Calculated properties

DFT-LDA gives Nb substituting for Zr in HfZr2Se6 (P-3m1) (25% Nb) (remark: doubtful) a net spin magnetic moment per cell of 0.383 μ_B and a largest local magnetic moment (spin contribution) of 0.307 μ_B.
HSE06@PBE predicts that a neutral Al vacancy in wurtzite AlN (P63mc) (36-atom cell) has a net spin magnetic moment per cell of 3 μ_B and a largest local magnetic moment (spin contribution) of 0.221 μ_B.
DFT-LDA predicts that zirconium incorporated on the bismuth sublattice in BiCl2CuS (Cmcm, No. 63) (dopant: Zr, 16.7%) (remark: doubtful: the moment doesn't fit the electron count, so bands are partly filled on this k-mesh) has a net spin magnetic moment per cell of 0.671 μ_B and a largest local magnetic moment (spin contribution) of 0.583 μ_B.
DFT (PBEsol) predicts that nitrogen incorporated on the oxygen sublattice (site 3 of 3) in hafnium(IV) oxide (P2_12_12, No. 18) (dopant: N, 6.25%) has a net spin magnetic moment per cell of 1 μ_B and a largest local magnetic moment (spin contribution) of 0.512 μ_B.
r²SCAN+rVV10 gives boron incorporated on the germanium sublattice (site 3 of 4) in Ge4SSe3 (Pm, No. 6) (1 of 16 replaced) a net spin magnetic moment per cell of 1 μ_B and a largest local magnetic moment (spin contribution) of 0.325 μ_B.
DFT (PBE) gives a neutral chlorine monovacancy (site 2 of 3) in Cl7Mn2Rb3 (I4/mmm, No. 139) (24-atom supercell) a net spin magnetic moment per cell of 19.07 μ_B and a largest local magnetic moment (spin contribution) of 4.222 μ_B.
r2SCAN meta-GGA gives a neutral barium monovacancy in barium calcium tungsten oxide (I4/m, No. 87) (30-atom supercell) a net spin magnetic moment per cell of 2 μ_B and a largest local magnetic moment (spin contribution) of 0.520 μ_B.
DFT-LDA gives a neutral Sc vacancy in Y2ScAlN4 (R-3m) (32-atom cell) (remark: doubtful: the moment doesn't fit the electron count, so bands are partly filled on this k-mesh) a net spin magnetic moment per cell of 1.399 μ_B and a largest local magnetic moment (spin contribution) of 0.167 μ_B.
HSE06 hybrid DFT gives a neutral indium monovacancy (site 2 of 2) in a sheet of BiIn2SbTe6 (20-atom supercell) (remark: doubtful) a net spin magnetic moment per cell of 0.496 μ_B and a largest local magnetic moment (spin contribution) of 0.033 μ_B.
r2SCAN meta-GGA predicts that molybdenum incorporated on the chromium sublattice (6-fold site) in dichromium pentafluoride (C2/c, No. 15) (1 of 8 replaced) has a net spin magnetic moment per cell of 26 μ_B and a largest local magnetic moment (spin contribution) of 3.713 μ_B.
DFT (PBE) predicts that a neutral In vacancy in InAlPAs (R3m) (28-atom cell) (remark: doubtful: the moment doesn't fit the electron count, so bands are partly filled on this k-mesh) has a net spin magnetic moment per cell of 0.780 μ_B and a largest local magnetic moment (spin contribution) of 0.218 μ_B.
r2SCAN meta-GGA predicts that silicon incorporated on the arsenic sublattice in AlAsIn2P2 (P3m1, No. 156) (1 of 4 replaced) (remark: doubtful: the moment doesn't fit the electron count, so bands are partly filled on this k-mesh) has a net spin magnetic moment per cell of 0.555 μ_B and a largest local magnetic moment (spin contribution) of 0.084 μ_B.
DFT (PBEsol) predicts that Ni substituting for Cu in Cu2O (Pn-3m) (1 in 16) has a net spin magnetic moment per cell of 0.994 μ_B and a largest local magnetic moment (spin contribution) of 0.422 μ_B.
DFT (PBE) gives a neutral F vacancy (next to 6 F and 3 Lu) in LuF3 (P-3c1) (24-atom cell) a net spin magnetic moment per cell of 1 μ_B and a largest local magnetic moment (spin contribution) of 0.193 μ_B.
RPBE gives V substituting for Sn in SnGe2O6 (C2/c) (1 in 4) a net spin magnetic moment per cell of 1 μ_B and a largest local magnetic moment (spin contribution) of 0.925 μ_B.
PBE+D3(BJ) predicts that a neutral gallium monovacancy (site 4 of 4) in Ga2SSe (P-3m1, No. 164) (48-atom supercell) (remark: doubtful) has a net spin magnetic moment per cell of 0.110 μ_B and a largest local magnetic moment (spin contribution) of 0.005 μ_B.
rSCAN gives a neutral zinc monovacancy in wurtzite zinc monoselenide (P6_3mc, No. 186) (36-atom supercell) (remark: doubtful: the moment doesn't fit the electron count, so bands are partly filled on this k-mesh) a net spin magnetic moment per cell of 0.976 μ_B and a largest local magnetic moment (spin contribution) of 0.134 μ_B.
RPBE gives carbon incorporated on the nitrogen sublattice (next to 2 Ge and 2 Hf) in Ge3Hf3N8 (Imm2, No. 44) (dopant: C, 12.5%) a net spin magnetic moment per cell of 0.999 μ_B and a largest local magnetic moment (spin contribution) of 0.534 μ_B.
r2SCAN meta-GGA predicts that oxygen incorporated on the nitrogen sublattice (next to 2 Al and 2 Ga) in AlGa2N3 (Cmc2_1, No. 36) (dopant: O, 16.7%) (remark: doubtful: the moment doesn't fit the electron count, so bands are partly filled on this k-mesh) has a net spin magnetic moment per cell of 0.856 μ_B and a largest local magnetic moment (spin contribution) of 0.117 μ_B.
PBEsol+D3(BJ) gives mercury incorporated on the aluminum sublattice (6-fold site) in Al2Ga2O8Si (Cm, No. 8) (1 of 4 replaced) (remark: doubtful) a net spin magnetic moment per cell of 0.500 μ_B and a largest local magnetic moment (spin contribution) of 0.108 μ_B.
r2SCAN meta-GGA predicts that a neutral Hf vacancy in alpha-NaFeO2-type SrHfN2 (R-3m) (28-atom cell) (remark: doubtful: the moment doesn't fit the electron count, so bands are partly filled on this k-mesh) has a net spin magnetic moment per cell of 3.549 μ_B and a largest local magnetic moment (spin contribution) of 0.341 μ_B.
PBE+D3(BJ) gives aluminum incorporated on the cadmium sublattice in CaCd2P2 (P-3m1, No. 164) (1 of 12 replaced) (remark: doubtful) a net spin magnetic moment per cell of 0.308 μ_B and a largest local magnetic moment (spin contribution) of 0.027 μ_B.
PW91 predicts that a neutral cadmium monovacancy (site 2 of 2) in Cd2MgO6Zn3 (P3m1, No. 156) (36-atom supercell) (remark: doubtful: the moment doesn't fit the electron count, so bands are partly filled on this k-mesh) has a net spin magnetic moment per cell of 1.764 μ_B and a largest local magnetic moment (spin contribution) of 0.276 μ_B.
DFT (PBEsol) predicts that Hg substituting for Al in CsAlO2 (I41/amd) (under -1% of biaxial strain in the (001) plane, 1 in 8) has a net spin magnetic moment per cell of 1 μ_B and a largest local magnetic moment (spin contribution) of 0.122 μ_B.